Simulation summary

harmonic transition-state theory on RPBE//rev-vdW-DF2 gives the reaction Si3H8* + Cl* → SiH3SiH2SiH2* + HCl* on Si-terminated MnP-type RhSi(011) (axes b < a < c) precovered with 7.6 Cl per nm² (A = 1.58 nm²) (remark: an adsorbed state may be short-lived; the layer rearranges into a higher form than its reference, and a lower one may exist; may be too fast, as any rise to the separated fragments isn't counted) a 200 °C forward rate constant per site at unit coverages, log10(k/s⁻¹) of -14.1, a 300 °C forward rate constant per site at unit coverages, log10(k/s⁻¹) of -9.8 and a 400 °C forward rate constant per site at unit coverages, log10(k/s⁻¹) of -6.8.